Compound  Case  Functional  Remark  log10 of the unblocked reaction probability per gas-surface encounter at 300 °C (no blocking by the layer)
the reaction Si2H6* → SiH3SiH2* + H* on Ru(0001) precovered with 5.9 O per nm²  1.02 nm² cell  harmonic transition-state theory on r2SCAN+rVV10//rev-vdW-DF2  the same calculation in rev-vdW-DF2 missed its lab check on clean surfaces' barriers  0.0
MoO2Br2(ads) → MoO2Br(ads) + Br(ads) on Mo(110) at a H precoverage of 10.7 nm⁻²  slab area 1.12 × 10⁻¹⁴ cm² per cell  harmonic transition-state theory on r2SCAN+rVV10//rev-vdW-DF2  the same calculation in rev-vdW-DF2 missed its lab check on clean surfaces' barriers; the layer rearranges into a higher form than its reference, and a lower one may exist; may be too fast, as any rise to the separated fragments isn't counted  0.0
N2H4(ads) → NH2NH(ads) + H(ads) on Rh(111) at a Cl precoverage of 4.0 nm⁻²  slab area 1.01 × 10⁻¹⁴ cm² per cell  harmonic transition-state theory on rev-vdW-DF2  this method missed its lab check on clean surfaces' barriers; any barrier to entering the layer is left out  0.0